{"compound": "HF/H₃PO₄-induced Si–O scission in Si(OSiH₃)₃-OSiH₃ (a cluster mimicking SiO₂) in aqueous medium", "system": "3 additional explicit water molecules, 1 M preassociated etchant, associative pathway", "method": "PBE0-D3(BJ)/SMD//B3LYP-D4", "remark": "this method missed its lab check", "free energy of the pre-reaction complex with respect to the isolated reactants at 25 °C [kJ/mol]": 35.6, "Gibbs energy of activation for TS1 measured from the separated reactants (Si-F formation and H transfer, 25 °C) [kJ/mol]": 75.6, "Gibbs free energy of the first intermediate (adduct) relative to the separated reactants at 25 °C [kJ/mol]": 56.6, "Gibbs free energy of the second transition state (H transfer) relative to the separated reactants at 25 °C [kJ/mol]": 56.4, "relative Gibbs energy of the adduct INT2 (25 °C, separated reactants as zero) [kJ/mol]": 55.9, "G(TS3, Si-O breaking) − ΣG(isolated reactants) at 25 °C [kJ/mol]": 60.7}
{"compound": "aqueous-phase reaction of Si(OH)₂F-OH with H₃PO₄ and H₃O⁺ that breaks the Si–O bond", "system": "3 additional explicit water molecules, 1 M preassociated etchant, associative pathway", "method": "ωB97M-V/SMD//B3LYP-D4", "remark": "this method missed its lab check", "free energy of the pre-reaction complex with respect to the isolated reactants at 25 °C [kJ/mol]": 21.9, "activation free energy from the separated reactants to the first transition state (Si–O bond formation) at 25 °C [kJ/mol]": 46.4, "Gibbs free energy of the first intermediate (adduct) relative to the separated reactants at 25 °C [kJ/mol]": 35.1, "Gibbs free energy of the second transition state (H transfer) relative to the separated reactants at 25 °C [kJ/mol]": 48.0, "relative Gibbs energy of the adduct INT2 (25 °C, separated reactants as zero) [kJ/mol]": 34.9, "Gibbs energy ΔG at 25 °C of the third intermediate (an adduct) referenced to infinitely separated reactants [kJ/mol]": 31.6}
{"compound": "the aqueous cleavage of the In-O bond of In(OH)F(H2O)-OIn(OH)2(H2O) (a cluster model of In2O3) by water", "system": "3 further explicit waters, in pure water, hydrolysis", "method": "LC-ωPBE-D3(BJ)/SMD//B3LYP-D4", "remark": "this method missed its lab check; includes the metal's uptake of water; the metal may hold too few waters; forms with a further bridge, which can be much lower, were left out", "free energy of the pre-reaction complex with respect to the isolated reactants at 25 °C [kJ/mol]": -56.0, "ΔG‡ (In–O cleavage, 25 °C, vs. separated reactants) [kJ/mol]": -22.1, "product-complex free energy at 25 °C, referenced to the free reactants [kJ/mol]": -28.8}
{"compound": "Si-Ge hydrolysis step in acidic wet etching of SiGe (modeled by the SiH(GeH₃)₂-GeH₃ cluster) with aqueous H₃O⁺", "system": "3 more waters included explicitly, 1 mol dm⁻³ etchant, proceeds directly with no adduct", "method": "PBE0-D3(BJ)/SMD//B3LYP-D4", "remark": "this method missed its lab check; probably too high, as the hydronium must stay beside the bond", "free energy of the pre-reaction complex with respect to the isolated reactants at 25 °C [kJ/mol]": 30.4, "ΔG‡ relative to separated reactants (Si–O forming, Si–Ge breaking, 2 H transfers, 25 °C) [kJ/mol]": 170.7, "product-complex free energy at 25 °C, referenced to the free reactants [kJ/mol]": 9.5}
{"compound": "the aqueous cleavage of the Si-Si bond of Si(OH)3-SiH2SiH3 (a cluster model of silicon) by HF2⁻", "system": "3 further explicit waters, etchant at 1 mol/L, associative path", "method": "PBE0-D3(BJ)/SMD//B3LYP-D4", "remark": "this method missed its lab check", "free energy of the pre-reaction complex with respect to the isolated reactants at 25 °C [kJ/mol]": 6.0, "activation free energy from the separated reactants to the first transition state (Si–F bond formation) at 25 °C [kJ/mol]": 55.4, "G(adduct intermediate) − G(separated reactants) at 25 °C [kJ/mol]": 29.3, "G_rel(TS2) for Si-Si scission and H transfer (T = 25 °C, isolated reactants = 0) [kJ/mol]": 50.4, "product-complex free energy at 25 °C, referenced to the free reactants [kJ/mol]": -89.3}
{"compound": "the aqueous cleavage of the B-O bond of BF2-OSi(OH)3 (a cluster model of borosilicate glass) by H2PO4⁻", "system": "3 further explicit waters, etchant at 1 mol/L, associative path", "method": "LC-ωPBE-D3(BJ)/SMD//B3LYP-D4", "remark": "this method missed its lab check", "free energy of the pre-reaction complex with respect to the isolated reactants at 25 °C [kJ/mol]": -0.8, "G(adduct intermediate) − G(separated reactants) at 25 °C [kJ/mol]": -64.6, "product-complex free energy at 25 °C, referenced to the free reactants [kJ/mol]": -63.0}
{"compound": "wet-chemical oxidation of SiGe by aqueous H₂O₂ as modeled at the Si-Si bond of the SiF₃-Si(SiH₃)(GeH₃)₂ cluster", "system": "explicit solvation by 3 extra waters, 1 molar etchant, oxidation in more than one elementary step", "method": "PBE0-D3(BJ)/SMD//B3LYP-D4", "remark": "this method missed its lab check", "free energy of the pre-reaction complex with respect to the isolated reactants at 25 °C [kJ/mol]": 34.9, "Gibbs energy of activation for TS1 measured from the separated reactants (Si-O formation and H transfer, 25 °C) [kJ/mol]": 37.2, "G(adduct intermediate) − G(separated reactants) at 25 °C [kJ/mol]": 31.5, "Gibbs energy of the second transition state relative to the separated reactants (2 Si-O bonds form, Si-Si breaks, O-O breaks and H transfer, 25 °C) [kJ/mol]": 47.3, "product-complex free energy at 25 °C, referenced to the free reactants [kJ/mol]": -468.7}
{"compound": "aqueous cleavage of the Si-N bond of SiCl(OH)2-NHSiH3 (a cluster model of nitride with leftover Cl) by two HF", "system": "3 additional explicit water molecules, 1 M preassociated etchant, associative pathway", "method": "PBE0-D3(BJ)/SMD//B3LYP-D4", "remark": "this method missed its lab check", "free energy of the pre-reaction complex with respect to the isolated reactants at 25 °C [kJ/mol]": 21.0, "ΔG‡(TS1) relative to separated reactants (Si–F formation + 2 H transfers, 25 °C) [kJ/mol]": 52.4, "Gibbs free energy of the first intermediate (adduct) relative to the separated reactants at 25 °C [kJ/mol]": 13.3, "Gibbs free energy of the second transition state (H transfer) relative to the separated reactants at 25 °C [kJ/mol]": 16.4, "relative Gibbs energy of the adduct INT2 (25 °C, separated reactants as zero) [kJ/mol]": -12.9, "G(TS3, Si-N breaking) − ΣG(isolated reactants) at 25 °C [kJ/mol]": 10.1}
{"compound": "the aqueous cleavage of the Si-O bond of SiH(CH3)2-OSiH3 (a cluster model of a silylated oxide or low-k film) by acid hydrolysis with H3O⁺", "system": "3 further explicit waters, etchant at 1 mol/L, associative path", "method": "ωB97M-V/C-PCM//B3LYP-D4", "remark": "this method missed its lab check; probably too high, as the hydronium must stay beside the bond", "free energy of the pre-reaction complex with respect to the isolated reactants at 25 °C [kJ/mol]": 46.0, "G(adduct intermediate) − G(separated reactants) at 25 °C [kJ/mol]": 81.3, "product-complex free energy at 25 °C, referenced to the free reactants [kJ/mol]": 57.1}
{"compound": "aqueous-phase scission of the zinc–tellurium bond in Zn(OH)(H₂O)₂-TeH (a molecular model for ZnTe) by the OH⁻ ion", "system": "microsolvated by 3 additional H2O, c(etchant) = 1 mol/L, bond hydrolysis", "method": "LC-ωPBE-D3(BJ)/SMD//B3LYP-D4", "remark": "this method missed its lab check; includes the metal's uptake of water; the metal may hold too few waters", "free energy of the pre-reaction complex with respect to the isolated reactants at 25 °C [kJ/mol]": -22.5, "Gibbs free energy of the transition state (Zn–O formation, Zn–Te cleavage) relative to the separated reactants at 25 °C [kJ/mol]": 19.9, "product-complex free energy at 25 °C, referenced to the free reactants [kJ/mol]": 9.5}
{"compound": "the aqueous oxidation of the Si-Ge bond of SiH2(GeH3)-GeH3 (a cluster model of SiGe) by HO2⁻", "system": "6 further explicit waters, etchant at 1 mol/L, multistep oxidation", "method": "PBE0-D3(BJ)/SMD//B3LYP-D4", "remark": "this method missed its lab check", "free energy of the pre-reaction complex with respect to the isolated reactants at 25 °C [kJ/mol]": 24.3, "activation free energy from the separated reactants to the first transition state (Si–O bond formation) at 25 °C [kJ/mol]": 47.9, "G(adduct intermediate) − G(separated reactants) at 25 °C [kJ/mol]": 29.6, "ΔG(TS2) vs. separated reactants (Ge–O forming, Si–Ge and O–O breaking, H transfer, 25 °C) [kJ/mol]": 52.7, "product-complex free energy at 25 °C, referenced to the free reactants [kJ/mol]": -395.0}
{"compound": "oxidation of the Cd–Se bond in the CdSe cluster model Cd(OH)(H₂O)₂-SeH by H₂O₂ in aqueous solution", "system": "explicit solvation by 3 extra waters, 1 molar etchant, oxidation in more than one elementary step", "method": "PBE0-D3(BJ)/SMD//B3LYP-D4", "remark": "this method missed its lab check; includes the metal's uptake of water; the metal may hold too few waters", "free energy of the pre-reaction complex with respect to the isolated reactants at 25 °C [kJ/mol]": -10.2, "ΔG‡(TS1) relative to separated reactants (Cd–O formation + 2 H transfers, 25 °C) [kJ/mol]": 3.8, "Gibbs energy with respect to the infinitely separated reactants of the intermediate with the bond intact and a new group other than water coordinated to the metal at 25 °C [kJ/mol]": -6.8, "ΔG(TS2) vs. separated reactants (Se–O forming, Cd–Se and O–O breaking, H transfer, 25 °C) [kJ/mol]": 92.8, "product-complex free energy at 25 °C, referenced to the free reactants [kJ/mol]": -130.8}